DFT results

Crystal; Symmetry; System; Functional; Remark; Result; lab value
monoclinic ordered Hg0.25Zn0.75S; Cm; (010) face, 5.9 Å thick layer; DFT (PBE); -; "mean distance to the nearest neighbour 2.326 Å; distance between the film's outermost nuclei 4.431 Å; shortest distance between two atoms 2.269 Å"; -
chalcopyrite CdGeP2; -; In_Cd defect, substitution level 1/8; DFT (PBEsol); -; substitution energy 0.61 eV; -
hexagonal close-packed Pb; -; (0001) face, 14.6 Å thick layer; DFT (PBE); -; density of states within about 0.2 eV of the Fermi level 0.687 states/eV per atom; -
L12 Fe3Pd; -; (111) face, 8.6 Å thick layer; WC; doubtful: it includes the strain energy of another functional's geometry; surface energy 2.13 J/m²; -
CsCl-type LiAg; -; (110) face, 4.4 Å thick layer; PW91; doubtful: it includes the strain energy of another functional's geometry; surface energy 0.64 J/m²; -
monoclinic Al4GeO8; C2/m; (001) face, 22.7 Å thick layer; rigid-ion Morse (force field); -; surface energy 2.42 J/m²; -
2H-WS2; P63/mmc; sheet, 2 layers; r2SCAN meta-GGA; -; computed smallest direct gap 1.978 eV; bulk WS2 (P63/mmc): smallest direct gap 1.98 eV (300 K, A exciton transition energy, exciton binding not added)
cubic Fe; Fm-3m; (111) face, 15.7 Å thick layer; r2SCAN meta-GGA; doubtful; surface energy 2.97 J/m²; Fe (phase not stated): mean surface energy 2 J/m² (solid, at elevated temperature)